DFT results

We ran r2SCAN on Pb2Pt3O8 in C2/m and found that its enthalpy of formation is -0.84 eV/atom.
When SrWO4 in P4/nbm is calculated with HSE06, the enthalpy of formation is -2.64 eV/atom. Experiment gives SrWO4 (I41/a) a formation enthalpy of -398.3 kcal/mol, or -2.879 eV/atom (298 K).
When F<sub>11</sub>NaZnZr<sub>2</sub> in C2/m, no. 12 is calculated with r2SCAN, the enthalpy of formation is -3.64 eV/atom.
When AlBeRe<sub>2</sub>Si<sub>2</sub> in P4mm, no. 99 is calculated with r2SCAN, the enthalpy of formation is -0.34 eV/atom.
We ran PBEsol on Bi<sub>2</sub>NaPd<sub>2</sub>Y in P6<sub>3</sub>/mmc, no. 194 and found that its enthalpy of formation is -0.59 eV/atom.
We ran r2SCAN+rVV10 on As<sub>3</sub>NbOSr<sub>3</sub> in Pnma, no. 62 and found that its enthalpy of formation is -1.68 eV/atom.
When Ag<sub>3</sub>C<sub>6</sub>IrN<sub>6</sub> in Cm, no. 8 (no spin) is calculated with r2SCAN, the enthalpy of formation is 0.35 eV/atom.
When LiMgOs<sub>2</sub>Si<sub>2</sub> in P4mm, no. 99 is calculated with r2SCAN, the enthalpy of formation is -0.25 eV/atom.
When HSe<sub>4</sub>Ta<sub>2</sub> in R3m, no. 160 is calculated with r2SCAN, the enthalpy of formation is -0.89 eV/atom.
When K<sub>2</sub>LiNbO<sub>4</sub> in Pca2<sub>1</sub>, no. 29 is calculated with r2SCAN, the enthalpy of formation is -2.45 eV/atom.
We ran r2SCAN+rVV10 on Cl<sub>5</sub>CuLi<sub>4</sub> in C2/c, no. 15 and found that its enthalpy of formation is -1.79 eV/atom.
We ran r2SCAN on Ge<sub>2</sub>RhY in Immm, no. 71 and found that its enthalpy of formation is -0.90 eV/atom.
When BaKNbO<sub>4</sub> in Aem2, no. 39 is calculated with HSE06, the enthalpy of formation is -2.69 eV/atom.
We ran r2SCAN+rVV10 on S<sub>6</sub>Ti<sub>2</sub>Zr in P2<sub>1</sub>/m, no. 11 and found that its enthalpy of formation is -1.59 eV/atom.
We ran r2SCAN on CrHfKS<sub>4</sub> in P2/m, no. 10 and found that its enthalpy of formation is -1.55 eV/atom.
We ran r2SCAN on GeLaNi<sub>4</sub> in P-6m2, no. 187 and found that its enthalpy of formation is -0.38 eV/atom.
We ran r2SCAN on KBa2H2I3 in I4mm and found that its enthalpy of formation is -1.48 eV/atom.
We ran r2SCAN+rVV10 on InRbSe<sub>2</sub> in I-42d, no. 122 and found that its enthalpy of formation is -1.07 eV/atom.
When PdAs2 in C2/c is calculated with r2SCAN, the enthalpy of formation is -0.33 eV/atom.
We ran r2SCAN on LuO<sub>6</sub>Rh<sub>3</sub> in C2/m, no. 12 and found that its enthalpy of formation is -1.58 eV/atom.
We ran HSE06 on GeLi<sub>2</sub>Te<sub>3</sub> in Cmc2<sub>1</sub>, no. 36 and found that its enthalpy of formation is -0.61 eV/atom.
We ran r2SCAN on FInO in Fddd, no. 70 and found that its enthalpy of formation is -2.30 eV/atom.
When Au<sub>2</sub>HfPd in Pmmn, no. 59 is calculated with r2SCAN, the enthalpy of formation is -0.65 eV/atom.
When AuBaBiLiP in P4/nmm, no. 129 is calculated with r2SCAN, the enthalpy of formation is -0.79 eV/atom.